Formula  Symmetry  Case  Theory  Result
HgAsP  R3m, #160  (11-20) face, 7.0 Å thick layer  r2SCAN meta-GGA  surface energy 0.39 J/m^2
Co2PtNi2Al5  P4mm, #99  neutral V_Al defect (next to 8 Co), supercell of 40 atoms  r2SCAN meta-GGA  density of states N(E) averaged over approximately E_F ± 0.4 eV 0.386 states/eV per atom
Ga3SiCP2N  Pm, #6  -  GGA-PBEsol  hole effective mass (harmonic mean over directions) 0.370 m_0; G_Hill 80.38 GPa; polycrystalline Young's modulus (Hill) 199.6 GPa; max. Γ phonon freq. (computed cell) 655.7 cm^-1; E_mix (ref. Ga3SiCN3 and Ga3SiCP3, both Pm) 79.87 meV per atom; Poisson's ratio (Voigt–Reuss–Hill average) 0.242
TiWB2  Pmc21, #26  -  GGA-PBEsol  cell volume per atom 10.1 Å³ per atom
Zr10Ga3Bi3  P-62m, #189  neutral Ga_Zr defect (next to 3 Bi, 2 Ga and 10 Zr), supercell of 32 atoms  DFT-LDA  density of states N(E) averaged over approximately E_F ± 0.4 eV 0.718 states/eV per atom
LaAu2Ag2  I4/mmm, #139  (101) face, 11.5 Å thick layer  GGA-PBEsol  surface energy 1.16 J/m^2
LaPd4Ge2  P42/mnm  (001) surface, 3.9 Å film  GGA-PBEsol  workfunction 4.11 eV
RhPt2Ga2  P-3m1, #164  (11-20) face, 8.2 Å thick layer  DFT-LDA  density of states N(E) averaged over approximately E_F ± 0.2 eV 0.517 states/eV per atom
Nb2Mn2Ru2AlGa  P-4m2, #115  -  GGA-PBEsol  ρ 8.979 g/cm3; mean nearest-neighbor separation 2.610 Å; mean separation ⟨d⟩ between gallium and its 8 closest neighbors 2.619 Å; mean separation ⟨d⟩ between aluminum and its 8 closest neighbors 2.609 Å
Ba2ScPd4Sn3  P-4m2, #115  neutral V_Pd defect (site 3 of 3), supercell of 30 atoms  GGA-PBEsol  density of states N(E) averaged over approximately E_F ± 0.4 eV 0.651 states/eV per atom
ordered W1.5Mo1.5Al  R32, #155  neutral Al_Mo defect, supercell of 32 atoms  HISS  density of states N(E) averaged over approximately E_F ± 0.4 eV 0.324 states/eV per atom
ordered FeS0.5Se0.5  P4mm, #99  Br_S defect, 1/8 substitution  HSE06 hybrid DFT  net magnetic moment of the simulation cell (spin only) 63 Bohr magnetons; largest single-site spin moment (m_max) 3.526 Bohr magnetons